First-principles data

Pd$_{2}$ScY in Fm$\bar{3}$m | DFT-r2SCAN | ΔH$_{f}$ -0.87 eV/atom
WS$_{2}$ doped to 10^20.45 cm⁻³ with niobium and grown at 1100 °C with the anion chemical potential a fraction 0.9 of the way from the anion-poor to the anion-rich limit | HSE06 defect energies with mass action | log₁₀ of the hole density in cm⁻³ 20.45 | supersaturation (μ − μ$_{sat}$) -0.167 eV
PtTc$_{3}$ in Pm$\bar{3}$m | r2SCAN+rVV10 | density 14.25 g/cm³ | atomisation energy per atom 6.66 eV/atom | DOS at the Fermi level 1.09 per eV per atom
Cu2SiO3 in Cmc21 | DFT-r2SCAN | density 4.18 g/cm³ | E$_{hull}$ (compound itself excluded from the hull) 135 meV atom⁻¹ | atomisation energy per atom 5.13 eV/atom
lanthanum nitride in P3$_{1}$21 | DFT-r2SCAN | density 6.78 g/cm³ | atomisation energy per atom 5.88 eV/atom; vs measured: LaN (Fm-3m): cohesive energy = 1205 kJ/mol (heats of formation); LaN (cubic, Fm-3m): density = 6.73 g/cm³ (298 K)
IO$_{6}$Sb in P312 | r2SCAN+rVV10 | density 5.01 g/cm³ | atomisation energy per atom 3.35 eV/atom
Pt$_{3}$In on Os(0001) with an interlayer of Re (T = 50 °C, strain = +2%) | PBE | d-band center -2.82 eV | lowest exchange energy E$_{ex}$ with the second layer 1.85 eV | adsorption energy (ΔE$_{ads}$) for CO -1.12 eV | atop M–CO stretch frequency 440 cm-1 | atop CO C-O stretch 2044 cm-1
F$_{3}$InMg in Pm$\bar{3}$m, (110)-oriented surface | r2SCAN+rVV10 | specific surface energy 0.56 J m⁻²